{"compound": "tetragonal Pr₂O₂Te(101) on top of hexagonal MoTe₂(0001)", "method": "r2SCAN+rVV10", "work of separation [J/m²]": 0.421, "shortest distance across [Å]": 3.37, "interface dipole [eV]": -1.14}
{"compound": "F-43m ZnSe(100) on I-4 ZnIn2Se4(100), fit 2", "method": "r2SCAN+rVV10 with HSE06 band edges", "valence offset (film less substrate) [eV]": 0.171, "conduction offset (film less substrate) [eV]": 0.697}
{"compound": "cubic GaAs(110) on top of orthorhombic MgGeN₂(010)", "method": "r2SCAN+rVV10", "work of separation [J/m²]": 1.20, "shortest distance across [Å]": 1.90, "interface dipole [eV]": 0.510}
{"compound": "rhombohedral AlF₃(10-11) on top of hexagonal BN(0001)", "method": "r2SCAN+rVV10", "work of separation [J/m²]": 0.159, "shortest distance across [Å]": 2.75, "interface dipole [eV]": 0.152}
{"compound": "amorphous La₀.₆P₀.₄O₁.₉/4H-SiC", "method": "r2SCAN with hybrid band edges", "remark": "a learned potential made the glass; this method failed a lab check: barrier for electrons", "electron barrier [eV]": 2.27}
{"compound": "Fm-3m NdSe(100) on F-43m GaSb(100), fit 2", "method": "r2SCAN+rVV10 with HSE06 band edges", "remark": "this method failed a lab check: a barrier's change between two metals on one substrate; 4f levels left out", "electron barrier [eV]": 0.200, "hole barrier [eV]": 0.414}
{"compound": "orthorhombic SrGd₂O₄(100) with a zircon-type ZrSiO₄(100) overlayer", "method": "r2SCAN+rVV10 with HSE06 band edges", "remark": "4f levels left out", "valence offset (film less substrate) [eV]": -1.24, "conduction offset (film less substrate) [eV]": 0.161}
{"compound": "P21/c HfO2(10-1) on Pna21 CdP2(010)", "method": "r2SCAN+rVV10 with HSE06 band edges", "valence offset (film less substrate) [eV]": -3.57, "conduction offset (film less substrate) [eV]": -0.0266}